Task: estimate the PBEsol result for tetragonal ordered LiBr0.5Cl0.5 (P4/mmm).
Answer: mean electronic relative permittivity 3.307, long-wavelength refractive index (mean over directions) 1.819 and birefringence (extraordinary less ordinary index) -0.008

Task: estimate the PBE result for a substitutional Sb impurity at the W site in orthorhombic ordered W0.5Mo0.5N (Pmm2) (25% Sb doping).
Answer: lattice constant a 2.934 Å, lattice constant b 2.957 Å, lattice constant c 5.041 Å, mean distance from the doped site to its 6 nearest neighbours 2.410 Å and change in volume per atom 6.168 %

Task: estimate the SevenNet-l3i5 (machine-learned potential) result for neutral Sn on the Se site (next to 1 Sn and 2 Ti) in a sheet of Ti3SnSe8 (36-site supercell, all Δμ = 0 relative to the elemental phases).
Answer: formation energy 0.72 eV

Task: estimate the PBE+D3(BJ) result for MgCdI4 (C2/m).
Answer: formation energy -1.12 eV per atom